| Crystal | Space group | System | Theory | Remark | Result |
|---|---|---|---|---|---|
| SiBr$_{3}$CH$_{3}$ adsorbed on the W (110) facet | - | - | detailed balance with unit sticking on rev-vdW-DF2 | this method missed its lab check on binding energies | log10 of the desorption rate constant in s⁻¹ (200 °C) 7.2; log10 of the desorption rate constant in s⁻¹ (300 °C) 8.8; log10 of the desorption rate constant in s⁻¹ (400 °C) 9.8 |
| B1 MgO | - | coherent (001) epitaxy on VN, no misfit relaxation, film symmetry I4/mmm | r2SCAN+rVV10 | not checked against measurements | share of O in the valence band edge 0.99; share of O in the conduction band edge 0.51; share of Mg in the conduction band edge 0.49 |
| surface reaction CH$_{2}$C(CH)CH$_{2}$_ads → CH$_{2}$C(C)CH$_{2}$_ads + H_ads on single-crystal Ru(10$\bar{1}$5) | - | - | harmonic transition-state theory on r2SCAN+rVV10//rev-vdW-DF2 | the same calculation in rev-vdW-DF2 missed its lab check on barriers | log10 of the backward rate constant in s⁻¹ (300 °C, per site at unit coverages) 5.5 |
| interstitial F segregated to the (112)[1$\bar{1}$0] STGB of C11b-structured WSi$_{2}$ | - | lowest-energy interstitial site, one solute atom per 0.82 nm² | DFT (r2SCAN) | not checked against measurements | segregation energy from an interstitial site in bulk WSi2 (negative if bound) -3.38 eV |
| a-Si$_{3}$N$_{4}$ surface model with 4.3 NH$_{2}$ sites and 4.3 NH sites per nm² | - | etch step (*N)3SiF + HF(g) + H2O(g) → (*N)2SiF2 + *NH + H2O(g) (HF breaking the Si-N back bond, with H2O as the proton's relay), Si site with initial bond lengths Si-F 1.61 Å and Si-N 1.74, 1.74, 1.75 Å, breaking the 1.74 Å bond, 1.16 nm² cell | RPBE//r2SCAN+rVV10 | not checked against measurements; its edge-sharing tetrahedra may be unusually reactive; one patch of a glass that a learned potential made; one site of one small amorphous model; the surface is metastable, as it has a lower form | reaction energy (from the separated reactants to the separated products) -0.60 eV; reaction energy (from the separated reactants to the adsorbed products, before desorption) -0.87 eV; desorption energy of the gaseous product 0.27 eV |
| PhEt adsorbed on Mo(321) | - | PhEt: ethylbenzene | detailed balance with unit sticking on RPBE//rev-vdW-DF2 | the same calculation in rev-vdW-DF2 missed its lab check on binding energies | log10 of the desorption rate constant in s⁻¹ (200 °C) 9.0; log10 of the desorption rate constant in s⁻¹ (300 °C) 10.7; log10 of the desorption rate constant in s⁻¹ (400 °C) 11.8 |
| isolated system of one neutral palladium atom and one neutral tantalum atom | - | lowest electronic state found, classical scattering, repulsive part of the potential, vs. center-of-mass energy | scalar-relativistic MP2 | not checked against measurements; less sure, as one determinant describes the pair poorly | momentum-transfer cross section (at 100 eV) 4.81 Å²; momentum-transfer cross section (at 300 eV) 3.25 Å²; momentum-transfer cross section (at 1000 eV) 1.95 Å²; momentum-transfer cross section (at 3000 eV) 1.11 Å² |
| 3-hexyne adsorbed on Si(100)-(2×1), with one Cl on each dimer atom | - | associative (non-dissociative) adsorption at 0.85 nm⁻² | HSE06-D3//r2SCAN+rVV10 | not checked against measurements; at best metastable, as a reacted form is lower in r2SCAN+rVV10 | adsorption energy (negative if bound) -0.43 eV |
| 6-atom Mn cluster on single-layer hexagonal BN | - | lowest-energy isomer identified, without surface reaction | DFT (PBEsol) | the same calculation in r2SCAN+rVV10 missed its lab check; the program warned about an electronic state; a cluster changed between flat and heaped in this method | energy to detach one atom as an isolated adatom 2.94 eV |
| HCN* → CH* + N* on the Si-terminated CoSi$_{2}$(111) surface | - | - | optB88-vdW//rev-vdW-DF2 | not checked against measurements; the surface itself rearranges | reaction energy (each species adsorbed separately) 1.29 eV |
| Mg-doped, O-deficient tetragonal ZrO$_{2}$ (P42/nmc) with Mg on 3.12% of cation sites and compensating vacancies on 1.56% of O sites | - | zero stress, one Zr$_{31}$MgO$_{63}$ special quasirandom structure (SQS) | r2SCAN+rVV10 | - | density 5.990 g/cm³; effective polar phonon frequency 210 cm-1 |
| alpha-aluminum oxide | - | lanthanum at the aluminum position, charge +2, spin 1, about C1 symmetry, nucleus: Al with 5 O at 1.78 to 2.01 Å, 2.25 Å from the atom with the most spin, mean of 2 alike | PBEsol on HSE06 geometries | - | quadrupole coupling eQVzz/h of ²⁷Al -7.87 MHz; net spin on the atom (in its Voronoi cell) -0.001 electrons |
| a-InGaZnO$_{4}$ (cooling rate 270 K/ps) | - | In atom (bonded to 6 O; 3.33 Å from the defect) at an O vacancy holding one H (charge +1; as H on metal; the missing O was bonded to 1 In and 3 Zn; nearest metals Zn at 1.9 Å, Zn at 2.3 Å, In at 2.6 Å, Zn at 2.9 Å and Ga at 3.2 Å) | DFT (r2SCAN) | such values missed their lab check, which had only other elements; a learned potential made the glass; includes a lasting rearrangement of the glass | quadrupole coupling C_Q of ¹¹⁵In 277 MHz; field-gradient asymmetry η 0.33 |
| interstitial H near the interface of HfO2/SiO2 on Si0.75Ge0.25(001) strained to Si | - | 0.6 Å into the amorphous SiO2 from interface 4, the lower (001) face of Si0.75Ge0.25 against SiO2, bonded to 2 Si at charge +1, bonded to 1 Si at charge -1 | hybrid DFT (HSE06) | one site in one model; its depth differs with its charge | net spin moment (charge state +1) 0.00 μB; length of the H atom's shortest bond, to Si (charge state +1) 1.578 Å; intrinsic atomic orbital (IAO) charge of the H atom (charge state +1) -0.11 e |
| monoclinic hafnia | - | bismuth at the hafnium position, lowest-energy structure taken separately for each charge | DD-r2SCAN | not checked against measurements | relaxation volume (charge +1, Fermi level at the valence band top) 1.6 Å³; relaxation volume (charge +1, Fermi level at the conduction band bottom) 2.9 Å³; slope of the formation energy with tensile biaxial strain in the (001) plane (charge +1, Fermi level at the valence band top) -4 meV/%; slope of the formation energy with tensile strain under uniaxial stress along [100] (charge +1, Fermi level at the valence band top) 30 meV/% |
| an adlayer of NH on Si-terminated PtSi(011) (axes b < a < c) | - | 1.58 nm² cell | rev-vdW-DF2 | the surface itself rearranges; lies above a mixture of thinner and denser layers in rev-vdW-DF2; may be far too high, as forms that rebuild the surface were set aside | work function (2.5 per nm²) 4.80 eV; mean Bader charge per adsorbate (2.5 per nm²) -1.20 e |
| [Pt(H$_{2}$O)$_{4}$]²⁺ + C$_{5}$H$_{7}$O$_{2}$⁻ = [Pt(C$_{5}$H$_{7}$O$_{2}$)(H$_{2}$O)$_{2}$]⁺ + 2 H$_{2}$O (aqueous) | - | ligand, in any protonation state: acetylacetonate | ωB97M-V/SMD//B3LYP-D4 with 12 explicit outer waters | this method missed its lab check; the method's mean absolute error on like measurements is 1.8 log units | log10 of the binding constant at 25 °C 13.7; standard Gibbs energy of reaction at 25 °C -78.0 kJ/mol |
| gaseous Ti(NMe2)2(OH)⁻ | - | singlet, anion of: bis(dimethylamido)(hydroxo)titanium | ωB97X-D3(BJ) | a ground state's spin is unsure | zero-point energy 4.695 eV |
| a-SiO$_{2}$ slab with 4.1 surface OH per nm² | - | trimethylaluminium adsorbed on a full inhibitor layer of (dimethylamino)trimethylsilane (bound by SiMe3(NMe2) + H* → SiC3H9* + C2H7N; 2.8 per nm²), A = 1.45 nm², P = 10 Pa | transition-state theory on r2SCAN+rVV10 | not checked against measurements; one patch of a glass that a learned potential made; the slab has a lower form; with estimated vibrations | log10 of the equilibrium fractional coverage by the intact molecule, ignoring reactions (250 °C) -7.1 |
| a free-standing (-111) film of 3 cation layers cut from monoclinic (P21/c) ZrO2 | - | with 4 × (O replaced by 2 F) on each face per 44 Å² cell | r2SCAN+rVV10 | not checked against measurements | surface stress along the cell's 6.76 Å edge (positive if tensile) -0.16 N/m; surface stress perpendicular to the cell's 6.76 Å edge (positive if tensile) -1.15 N/m; magnitude of the shear surface stress along the cell's 6.76 Å edge 0.63 N/m |
| cubic TiN (titanium nitride) | Fm$\bar{3}$m, #225 | randomly distributed Al_Ti substitutional defects, 12.0 defects per 100 lattice sites, i.e. 24% of the Ti sublattice, static lattice, directionally averaged | LDA + Kubo-Greenwood on PBEsol geometries | not checked against measurements | residual resistivity 65.1 μΩ cm; residual resistivity per defect concentration 5.4 μΩ cm per % of sites |
| amorphous SiOCN with 11 at.% H (Si$_{40}$O$_{40}$N$_{18}$C$_{10}$H$_{14}$ model) | - | reaction Si-N + H2 → Si-H + H-N of one molecule with one Si-N bond, local environment of one typical 1.77 Å bond: 1 O, 2 N and 1 C around the attacked Si, 3 Si around the departing N, with angles of 107° and 122° to the bond at the latter | transition-state theory on r2SCAN+rVV10 | not checked against measurements; the glass is a bond-switching model; may be several orders of magnitude too high; the attacked bond doesn't fully break; no tunnelling or back reaction | log10 of the rate constant in s⁻¹ (once the molecule is beside the bond, 25 °C) -6.2; log10 of the rate per bond in s⁻¹ (in equilibrium with the gas at 1 bar, 25 °C) -37.1 |
| SiHI* → SiH* + I* on Ru/Si-terminated RuSi(110) with the CsCl structure | - | - | RPBE//rev-vdW-DF2 | not checked against measurements | reaction energy (each species adsorbed separately) -0.02 eV |
| cubic GaAs (gallium arsenide) | F$\bar{4}$3m, #216 | compressive loading in the [100] direction, uniaxial stress state | DFT (r2SCAN) | - | distance between the Ga-As neighbours that the load stretches most (at 22% compressive strain) 2.450 Å; distance between the Ga-As neighbours that the load stretches most (at 24% compressive strain) 2.455 Å; distance between the Ga-As neighbours that the load stretches most (at 26% compressive strain) 2.460 Å; distance between the Ga-As neighbours that the load stretches most (at 28% compressive strain) 2.467 Å |